With PET-OMat-S (machine-learned potential), we obtain for Mg2PdZn (P4/mmm) (-3% uniaxial strain along [110], other dimensions held) (remark: without LO-TO splitting) a highest-frequency Γ mode without LO–TO splitting of 282 1/cm. Calculations on the Pt-Al compound PtAl₂ (I4/mmm, #139) (-1% biaxial strain in the (001) plane) with PBE (remark: without LO-TO splitting) yield a highest-frequency Γ mode without LO–TO splitting of 423 1/cm. With PBEsol, we obtain for Ba₂ZnN₂ (barium zinc nitride) (I4/mmm, #139) (-1% biaxial strain in the (100) plane) (remark: without LO-TO splitting) a highest-frequency Γ mode without LO–TO splitting of 656 1/cm. Calculations on LuTaO₄ (lutetium tantalum oxide) (P-4m2, #115) (at 15 GPa) with PBEsol (remark: without LO-TO splitting) yield a highest-frequency Γ mode without LO–TO splitting of 719 1/cm. With PET-OMat-S (machine-learned potential), we obtain for beta-LiAg (Pm-3m, #221) (+1% uniaxial strain along [110]) (remark: without LO-TO splitting) a highest-frequency Γ mode without LO–TO splitting of 309 1/cm. Calculations on ordered Ge₀.₁₂₅Si₀.₈₇₅ (Pmm2, #25) (at 2 GPa) with LDA (remark: without LO-TO splitting) yield a highest-frequency Γ mode without LO–TO splitting of 523 1/cm. With MACE-MPA-0 (machine-learned potential), we obtain for a sheet of Sn2GeMgO4 (remark: without LO-TO splitting) a highest-frequency Γ mode without LO–TO splitting of 554 1/cm. Calculations on the Ni-W compound NiW (P4/mmm, #123) with PBEsol (remark: without LO-TO splitting) yield a highest-frequency Γ mode without LO–TO splitting of 225 1/cm. Calculations on KNaGeF₆ (F-43m, #216) (-1.5% biaxial strain in the (001) plane) with PBEsol (remark: without LO-TO splitting) yield a highest-frequency Γ mode without LO–TO splitting of 608 1/cm. With PBE+D3(BJ), we obtain for ZrTe₂ (zirconium telluride) (P-3m1, #164) (-1% biaxial strain in the (0001) plane) (remark: without LO-TO splitting) a highest-frequency Γ mode without LO–TO splitting of 230 1/cm. With PET-MAD-S 1.6 (machine-learned potential), we obtain for Hg₂Zn₃S₃Se₂ (R3m, #160) (remark: without LO-TO splitting) a highest-frequency Γ mode without LO–TO splitting of 330 1/cm. Calculations on La₂FeAlO₆ (lanthanum iron aluminum oxide) (P4/mmm, #123) with PET-OMat-S (machine-learned potential) (remark: without LO-TO splitting) yield a highest-frequency Γ mode without LO–TO splitting of 679 1/cm. Calculations on the Mo-Al compound MoAl (Cmmm, #65) (+3% uniaxial strain along [100]) with PET-OMat-S (machine-learned potential) (remark: without LO-TO splitting) yield a highest-frequency Γ mode without LO–TO splitting of 351 1/cm. Calculations on CdI2-type HfSe₂ (+1.5% biaxial strain in the (0001) plane) with LDA (remark: without LO-TO splitting) yield a highest-frequency Γ mode without LO–TO splitting of 212 1/cm. Calculations on ScIn3N4 (P3m1) with PBEsol (remark: without LO-TO splitting) yield a highest-frequency Γ mode without LO–TO splitting of 615 1/cm. Calculations on MgHgF4 (Cmmm) (-0.8% biaxial strain in the (100) plane) with PBE (remark: without LO-TO splitting) yield a highest-frequency Γ mode without LO–TO splitting of 466 1/cm.